First-principles data

According to r2SCAN, titanium substituting for nickel in NiSi2 (space group Fm-3m, No. 225) (remark: not checked against measurements) has a solution energy of Ti relative to bulk Ti and bulk Ni of 2.01 eV.

According to PBEsol on r2SCAN geometries, an extra Rh atom in densified amorphous SiO2 (charge +2, Fermi level at mid-gap, mean over cells' lowest sites) (remark: not checked against measurements; the glass is a bond-switching model) has an E_sol (ref. bulk Rh) of 6.14 eV and a solution energy relative to a free rhodium atom of -0.54 eV.

According to PBEsol on r2SCAN geometries, yttrium substituting for titanium in TiSi2 (space group Cmcm, No. 63) (remark: not checked against measurements) has a solution energy of Y relative to bulk Y and bulk Ti of 1.21 eV.

At the optB86b-vdW on r2SCAN geometries level, aluminum at an interstitial site in HfB2 (space group P6/mmm, No. 191) (remark: not checked against measurements; may not be converged with the cell's size; it pushes an atom of B off its site) shows a dissolution energy of Al, referenced to bulk Al of 9.01 eV.

At the RPBE on r2SCAN geometries level, an excess Ti atom in non-crystalline Ru46W28N26 (relaxed from the largest voids, mean over sites) (remark: not checked against measurements; a learned potential made the glass; the glass settled further at some sites) shows an E_sol (ref. bulk Ti) of -1.37 eV.

According to RPBE on r2SCAN geometries, chromium at an interstitial site in TiB2 (space group P6/mmm, No. 191) (remark: not checked against measurements; may not be converged with the cell's size) has a dissolution energy of Cr, referenced to bulk Cr of 9.17 eV.

At the PBEsol on r2SCAN geometries level, an excess Au atom in non-crystalline HfO2 (charge +3, Fermi level at mid-gap, mean over cells' lowest sites) (remark: not checked against measurements; a learned potential made the glass; the glass settled further in some cells) shows an E_sol (ref. bulk Au) of 4.88 eV and a solution energy relative to a free gold atom of 1.15 eV.

At the r2SCAN+rVV10 on rescaled r2SCAN geometries level, the bound Cl–vacancy pair, with the vacancy on the N site, in HfN (space group Fm-3m, No. 225) (Cl next to 6 Hf and 12 N, including the vacancy's formation, Cl taken from Cl2 gas, removed N referred to the pure element) (remark: not checked against measurements) shows an E_sol (no ZPE) of 5.41 eV and a dissolution energy with r2SCAN zero-point correction of 5.46 eV.

At the PBEsol on r2SCAN geometries level, antimony at an interstitial site in Ti2AlC (space group P6_3/mmc, No. 194) (remark: not checked against measurements; it pushes an atom of Al off its site) shows a dissolution energy of Sb, referenced to bulk Sb of -0.09 eV.

According to r2SCAN, osmium substituting for molybdenum in Mo3Al (space group Pm-3n, No. 223) (remark: not checked against measurements) has a solution energy of Os relative to bulk Os and bulk Mo of 0.22 eV.

At the optB86b-vdW on r2SCAN geometries level, osmium substituting for molybdenum in MoSi2 (space group I4/mmm, No. 139) (rich limits set by the pure elements or spontaneous vacancies, ignoring other compounds) (remark: not checked against measurements; may not be converged with the cell's size) shows a defect formation energy of dissolved Os, Mo-rich chemical potentials, bulk Os reference of 0.87 eV and a defect formation energy of dissolved Os, Si-rich chemical potentials, bulk Os reference of -0.51 eV.

At the PBEsol on r2SCAN geometries level, germanium substituting for zirconium in ZrSi2 (space group Cmcm, No. 63) (rich limits set by the pure elements or spontaneous vacancies, ignoring other compounds) (remark: not checked against measurements) shows a defect formation energy of dissolved Ge, Zr-rich chemical potentials, bulk Ge reference of 4.34 eV and a defect formation energy of dissolved Ge, Si-rich chemical potentials, bulk Ge reference of 2.06 eV.